DFT results

OH-terminated amorphous SiO2 (4.1 OH nm⁻²), H2O adsorbed on a full inhibitor layer of butyltrihydroxysilane (bound by Si(nBu)(OH)3 + H* → SiC4H11O2* + H2O; 2.8 per nm²), 1.45 nm² surface unit cell / r2SCAN+rVV10 (remark: one patch of a glass that a learned potential made; the slab has a lower form) / shortest O–H distance between the molecule and the surface (O in the molecule, H in the surface) 1.70 Å / shortest H–O distance between the molecule and the surface (H in the molecule, O in the surface) 1.98 Å / net QTAIM (Bader) charge of the adsorbed species 0.01 e